Simulation summary

Calculations on a 2D form of SbNbSe4 (No. 10) (1-layer slab) with rVV10 yield a calculated band gap Eg of 0.00 eV. Calculations on the (0001) surface of AgCu3O2 (No. 166) (t_film = 12.3 Å) with DFT-HSE06 yield a calculated band gap Eg of 2.04 eV.